Computed values

Crystal, System, Method, Remark, Harmonic wavenumber [cm-1]
α-cristobalite SiO2(101) with 4.9 single silanols per nm², "band of the C-O stretch of CO bonded to Ru (the higher in wavenumber of 2 such; one mode per cell) at the reacting site after the step O-H* + RuCpEt(CO)2 → O-Ru(C5H5)(CO)2* + C2H6, 1.6 nm² cell", rev-vdW-DF2, such values missed their lab check in r2SCAN+rVV10; the product may have lower forms, 2038